Simulation summary

When N on O's site next to Zr on In's site in bixbyite In2O3 (Ia-3) (charge 0, C1 symmetry, atom: the defect's N, with 1 Zr and 3 In as neighbours) is calculated with r2SCAN, the on-site IFC along the stiffest principal axis (rest of the lattice fixed) is 22.0 eV/Å², the middle eigenvalue of the on-site force-constant matrix with all other atoms held fixed is 13.9 eV/Å² and the on-site force constant along the softest direction (all other atoms fixed) is 11.1 eV/Å².

When a C-on-B substitution (C_B) in c-boron nitride (charge -1, Cs symmetry, atom: the defect's C, with 3 N and 1 B as neighbours) is calculated with r2SCAN, the on-site IFC along the stiffest principal axis (rest of the lattice fixed) is 45.5 eV/Å², the middle eigenvalue of the on-site force-constant matrix with all other atoms held fixed is 44.6 eV/Å² and the on-site force constant along the softest direction (all other atoms fixed) is 30.3 eV/Å².

We ran r2SCAN on a pair made of a F-on-C substitution and the O interstitial (F_C–Oᵢ) in 4H-silicon carbide (P6₃mc) (4H polytype, charge 0, Cs symmetry, atom: the defect's F, with 2 Si and 1 O as neighbours) and found that its on-site IFC along the stiffest principal axis (rest of the lattice fixed) is 13.2 eV/Å², its middle eigenvalue of the on-site force-constant matrix with all other atoms held fixed is 12.6 eV/Å² and its on-site force constant along the softest direction (all other atoms fixed) is 6.07 eV/Å².

We ran r2SCAN on a pair made of a B-on-Al substitution and a Be-on-Al substitution (B_Al–Be_Al) in wurtzite aluminum nitride (charge 0, C1 symmetry, atom: the defect's B, with 4 N as neighbours) and found that its on-site IFC along the stiffest principal axis (rest of the lattice fixed) is 19.6 eV/Å², its middle eigenvalue of the on-site force-constant matrix with all other atoms held fixed is 16.5 eV/Å² and its on-site force constant along the softest direction (all other atoms fixed) is 12.6 eV/Å².

When a pair made of a N-on-O substitution and a Si-on-Y substitution (N_O–Si_Y) in cubic yttrium oxide (Ia3̄) (charge +3, C1 symmetry, atom: the defect's Si, with 3 O and 1 N as neighbours) is calculated with r2SCAN, the on-site IFC along the stiffest principal axis (rest of the lattice fixed) is 46.2 eV/Å², the middle eigenvalue of the on-site force-constant matrix with all other atoms held fixed is 38.8 eV/Å² and the on-site force constant along the softest direction (all other atoms fixed) is 30.3 eV/Å².

We ran r2SCAN on a pair made of substitutional As and substitutional N (As_Ge–N_Ge) in α-germanium (at the measured lattice, charge 0, C3v symmetry, atom: the defect's N, with 3 Ge as neighbours) and found that its on-site IFC along the stiffest principal axis (rest of the lattice fixed) is 15.7 eV/Å², its middle eigenvalue of the on-site force-constant matrix with all other atoms held fixed is 15.6 eV/Å² and its on-site force constant along the softest direction (all other atoms fixed) is 2.74 eV/Å².

We ran r2SCAN on B on Ga's site next to interstitial Be in wurtzite GaN (P63mc) (charge 0, C1 but nearly Cs symmetry, atom: the defect's Be, with 2 N, 1 B and 1 Ga as neighbours) and found that its on-site IFC along the stiffest principal axis (rest of the lattice fixed) is 23.1 eV/Å², its middle eigenvalue of the on-site force-constant matrix with all other atoms held fixed is 14.9 eV/Å² and its on-site force constant along the softest direction (all other atoms fixed) is 4.89 eV/Å².

When a pair made of a N-on-P substitution and the H interstitial (N_P–Hᵢ) in zinc-blende indium phosphide (charge 0, C3v symmetry, atom: the defect's N, with 1 H and 3 In as neighbours) is calculated with r2SCAN, the on-site IFC along the stiffest principal axis (rest of the lattice fixed) is 37.0 eV/Å², the middle eigenvalue of the on-site force-constant matrix with all other atoms held fixed is 10.6 eV/Å² and the on-site force constant along the softest direction (all other atoms fixed) is 10.6 eV/Å².